We ran r2SCAN+U on F4 Ge1 Ni1 (Pmn2₁) and found that its electron mass (along a) is 2.7 m_e and its electron mass (along c) is 6.2 m_e.

We ran r²SCAN on Hf4 Pd1 Ti1 (P4/mmm) and found that its states at the Fermi level per eV per atom of its element (Hf 5d) is 0.89, its states at the Fermi level per eV per atom of its element (Ti 3d) is 1.35 and its states at the Fermi level per eV per atom of its element (Pd 4d) is 0.36.

We ran r²SCAN on HfTi2Bi (P4/mmm) and found that its resistivity times mean free path along worst axis is 22.3 ×10⁻¹⁶ Ω m².

We ran r²SCAN on Ni12 Si1 Ti3 (P4/mmm) and found that its electrons per atom (filled shells, Ti 3d) is 3.0, its band centre from the Fermi level (filled shells, Ti 3d) is -3.07 eV, its electrons per atom (filled shells, Ni 3d) is 8.9, its band centre from the Fermi level (filled shells, Ni 3d) is -2.38 eV, its electrons per atom (filled shells, Si 3p) is 3.1 and its band centre from the Fermi level (filled shells, Si 3p) is -5.24 eV.